Simulation summary

crystal & case & functional & remark & result \\
\hline
amorphous Ga-Zn oxide (Ga:Zn = 2:1) & O atom (bonded to 3 Ga at 1.89 to 2.00 Å), defect-free, quenched sample 7 & r²SCAN with semicore states & such values missed their lab check; a learned potential made the glass & ¹⁷O quadrupole coupling C_Q (eQV_zz/h) 5.71 MHz \\
amorphous InGaZnO_x (In/Ga/Zn molar ratio 4/1/1) & O atom (bonded to 2 In and 1 Zn; 2.61 Å from the defect) at interstitial H (charge -1; as H on metal; nearest metals Zn at 1.7 Å, In at 1.9 Å, In at 3.1 Å, Zn at 3.2 Å and In at 3.2 Å) & LAK on r²SCAN geometries & such values missed their lab check; a learned potential made the glass; usually not the lowest form at this charge & ¹⁷O quadrupole coupling C_Q (eQV_zz/h) 5.55 MHz \\
amorphous Ga-Zn-O with Ga:Zn = 5:1 & O atom (bonded to 3 Ga; 3.48 Å from the defect) at an O vacancy holding one H (charge +1; as H on metal; the missing O was bonded to 3 Ga; nearest metals Ga at 1.8 Å, Ga at 2.1 Å, Ga at 2.9 Å, Ga at 3.1 Å and Ga at 3.7 Å) & HSE06 on r²SCAN geometries & such values missed their lab check; a learned potential made the glass; includes a lasting rearrangement of the glass & ¹⁷O quadrupole coupling C_Q (eQV_zz/h) 5.40 MHz \\
amorphous In-Zn oxide (In:Zn = 1:3) & O atom (bonded to 1 In and 3 Zn; 2.98 Å from the defect) at an O vacancy (charge 0; the missing O was bonded to 2 In and 2 Zn; nearest metals Zn at 1.8 Å, In at 2.2 Å, In at 2.2 Å, Zn at 2.4 Å and Zn at 3.1 Å) & r²SCAN & such values missed their lab check; a learned potential made the glass; it may ionize in a larger cell & ¹⁷O quadrupole coupling C_Q (eQV_zz/h) -2.59 MHz; EFG asymmetry parameter η 0.48 \\
amorphous In-Zn-O with In:Zn = 5:1 & O atom (bonded to 3 In; 3.37 Å from the defect) at an O vacancy (charge 0; the missing O was bonded to 2 In and 2 Zn; nearest metals In at 1.6 Å, Zn at 1.9 Å, In at 2.2 Å, Zn at 2.7 Å and In at 3.8 Å) & r²SCAN & such values missed their lab check; a learned potential made the glass; it may ionize in a larger cell & ¹⁷O quadrupole coupling C_Q (eQV_zz/h) 5.27 MHz; EFG asymmetry parameter η 0.60 \\
amorphous InGaZnO_x (In/Ga/Zn molar ratio 2/1/3) & O atom (bonded to 1 In and 4 Zn; 3.70 Å from the defect) at interstitial H (charge +1; as a hydroxyl; nearest metals Zn at 2.4 Å, Zn at 2.5 Å, Zn at 2.6 Å, Ga at 2.9 Å and Zn at 3.2 Å) & LAK on r²SCAN geometries & such values missed their lab check; a learned potential made the glass; includes a lasting rearrangement of the glass; the sign means little, as η is near 1 & ¹⁷O quadrupole coupling C_Q (eQV_zz/h) 1.06 MHz \\
amorphous In-Zn-O with In:Zn = 1:5 & O atom (neighbours Zn at 2.07 Å (which has 4 O), In at 2.11 Å (4 O), In at 2.12 Å (4 O), Zn at 2.23 Å (4 O); 2.32 Å from the defect) at an O vacancy (charge +2; the missing O was bonded to 3 In and 1 Zn; nearest metals In at 2.3 Å, In at 2.4 Å, In at 2.7 Å, Zn at 2.8 Å and Zn at 3.2 Å) & r²SCAN & such values missed their lab check; a learned potential made the glass & ¹⁷O quadrupole coupling C_Q (eQV_zz/h) 4.62 MHz; EFG asymmetry parameter η 0.27 \\
amorphous In-Ga-Zn oxide (In:Ga:Zn = 1:1:2) & O atom (bonded to 2 In and 2 Zn at 1.98 to 2.18 Å), defect-free, quenched sample 8 & LAK on r²SCAN geometries & such values missed their lab check; a learned potential made the glass & ¹⁷O quadrupole coupling C_Q (eQV_zz/h) -2.40 MHz \\
amorphous InGaZnO_x (In/Ga/Zn molar ratio 1/2/1) & O atom (bonded to 2 Ga and 2 Zn; 2.64 Å from the defect) at an O vacancy (charge +2; the missing O was bonded to 2 Ga and 1 Zn; nearest metals Ga at 1.9 Å, Zn at 2.3 Å, Ga at 2.6 Å, Zn at 3.2 Å and Zn at 3.2 Å) & r²SCAN & such values missed their lab check; a learned potential made the glass & ¹⁷O quadrupole coupling C_Q (eQV_zz/h) 2.47 MHz; EFG asymmetry parameter η 0.66 \\
amorphous InGaZnO_x (In/Ga/Zn molar ratio 1/3/6) & O atom (bonded to 1 Ga and 2 Zn; 3.26 Å from the defect) at an O vacancy holding two H (charge 0; as two H on metals; the missing O was bonded to 4 Zn; nearest metals Zn at 1.8 Å, Zn at 2.1 Å, Zn at 2.4 Å, Zn at 2.8 Å and Ga at 3.4 Å) & r²SCAN & such values missed their lab check; a learned potential made the glass & ¹⁷O quadrupole coupling C_Q (eQV_zz/h) 5.05 MHz; EFG asymmetry parameter η 0.25 \\
amorphous InGaZnO_x (In/Ga/Zn molar ratio 3/1/1) & O atom (neighbours Ga at 1.91 Å (which has 4 O), In at 2.08 Å (4 O), In at 2.22 Å (5 O), In at 2.38 Å (6 O); 2.84 Å from the defect) at an O vacancy holding one H (charge +1; as H on metal; the missing O was bonded to 4 In; nearest metals In at 2.1 Å, In at 2.2 Å, In at 2.6 Å, In at 2.6 Å and In at 3.7 Å) & LAK on r²SCAN geometries & such values missed their lab check; a learned potential made the glass & ¹⁷O quadrupole coupling C_Q (eQV_zz/h) -2.57 MHz; EFG asymmetry parameter η 0.64 \\
amorphous InGaZnO4 of low density (4.75 g/cm³) & O atom (bonded to 2 In, 1 Ga and 1 Zn; 3.41 Å from the defect) at two interstitial H from a split H2 (charge 0; as one H on metal and a hydroxyl; the metals nearest to either H are Zn at 1.9 Å, In at 1.9 Å, Ga at 2.4 Å, In at 2.5 Å and Zn at 3.2 Å) & r²SCAN & such values missed their lab check; a learned potential made the glass & ¹⁷O quadrupole coupling C_Q (eQV_zz/h) 1.90 MHz; EFG asymmetry parameter η 0.10 \\